AuTeBr$_8$ (P$\bar{1}$)
functional: r2SCAN+rVV10 shifted to the HSE06 gap
refractive index at 589 nm at 28° to the c axis: 2.47
589 nm refractive index along an indicatrix axis inclined at 36° to b: 2.87
n (λ = 589 nm, E at 18° to a): 3.02

KYGeSe$_4$ (P2$_1$)
functional: r2SCAN+rVV10
effective mass of holes in the b direction: 0.30 m₀
hole effective mass at 6° from the a axis: 3.2 m₀
valence-band hole effective mass at an angle of 6° to the reciprocal axis c*: 7.4 m₀

Hg$_2$SeAt (C2)
functional: r2SCAN+rVV10
NN Hg–Se separation: 2.49 Å
NN Hg–At separation: 2.89 Å

Ca$_2$MgZn (P4/mmm)
functional: DFT-r2SCAN
imaginary part of the interband dielectric function at 3 eV: 5.0
imaginary part of the interband dielectric function at 5 eV: 2.7

RaIn$_2$O$_4$ (P2$_1$/m)
functional: DFT-r2SCAN
n-type DOS effective mass: 0.29 m₀
conduction-band effective DOS at 300 K: 3.9e+18 cm^-3
energy separation to the next conduction band: 2.08 eV
m$_h$*: 2.6 m₀
density of states effective mass of holes: 5.3 m₀
300 K effective density of valence-band states N$_V$: 3e+20 cm^-3

TiRhAl (P63/mmc)
functional: DFT-r2SCAN
volume per atom: 14.7 Å³/atom

thallium vanadium sulfide (I$\bar{4}$3m)
functional: r2SCAN+rVV10
position of the highest-frequency peak in the sulfur NQR spectrum: 1.65 MHz

Co$_2$Pd$_9$Pt (P4/mmm)
functional: DFT-r2SCAN
intraband plasma frequency: 5.02 eV
√⟨v_F²⟩: 3.79 ×10⁵ m/s
ρλ: 9.71 ×10⁻¹⁶ Ω m²
ω$_p$,min: 4.53 eV
Drude plasma energy (maximum over directions): 5.25 eV
resistivity × MFP along the best axis: 8.72 ×10⁻¹⁶ Ω m²